Simulation summary

GGA-PBE gives CdAs (space group #194) a D_calc of 6.713 g cm⁻³, a mean nearest-neighbour (NN) spacing of 2.861 Å, a lattice parameter a of 4.205 Å, a c lattice constant of 6.051 Å and a min. NN distance for Cd of 2.861 Å. Experiment gives CdAs (orthorhombic, Pbca) a density of 6.63 g/cm³. GGA-PBEsol predicts that NiCoGe4 (space group #166) has a cell volume per atom of 14.8 Å³ per atom. vdW-DF-C09 predicts that ZrAl2PbO6 (space group #155) (at the lattice parameters of BaAl2ZrO6) has a theoretical minimum vertical band gap of 2.860 eV. GGA-PBEsol gives Ti2MoNi (space group P4/mmm) a D_calc of 7.309 g cm⁻³, a mean nearest-neighbour (NN) spacing of 2.641 Å, a lattice parameter a of 3.090 Å, a c lattice constant of 5.960 Å and a mean Ni-site bond distance (CN = 8) of 2.637 Å. DFT-LDA predicts that SrHfI2 (space group P-3m1) (remark: doubtful: it includes the strain energy of another functional's geometry) has a formation enthalpy of -0.81 eV/atom. GGA-PBEsol predicts that TlYGe2N4 (space group I-4) has a D_calc of 7.217 g cm⁻³, a mean nearest-neighbour (NN) spacing of 2.018 Å, a lattice parameter a of 5.340 Å, a c lattice constant of 7.983 Å and a mean Y-site bond distance (CN = 4) of 2.366 Å. GGA-PBE gives SnCuAg2 (space group #6) a cell volume per atom of 17.9 Å³ per atom. HSE06@PBE predicts that LiLa4AuO8 (space group Cmmm) (+1.5% uniaxial strain along [001]) has a theoretical band gap of 3.41 eV.